With r2SCAN+rVV10, we obtain for the 180° domain boundary on (11-20) in wurtzite Al0.667Sc0.167Ga0.167N (armchair 180° wall, one random site decoration, 240 sites) a mean bond length of Al (inside a domain) of 1.901 Å, a mean bond length of Sc (inside a domain) of 2.063 Å, a mean bond length of Ga (inside a domain) of 1.951 Å, a mean bond length of Al (at the wall) of 1.895 Å, a mean bond length of Sc (at the wall) of 2.057 Å and a mean bond length of Ga (at the wall) of 1.948 Å. With RPBE on rescaled r2SCAN geometries, we obtain for the C_i defect in cubic vanadium [Im-3m, No. 229] (in 1 bar CH4 + 1 bar H2, provided no compound precipitates) (remark: the same calculation in r2SCAN missed its lab check on heats of solution; run without spin, though r2SCAN would give the crystal moments; beyond the dilute limit, so only a formal value) a log10 of the solubility in C atoms per host atom (100 °C) of 4.9, a log10 of the solubility in C atoms per host atom (400 °C) of 5.2 and a log10 of the solubility in C atoms per host atom (800 °C) of 5.6.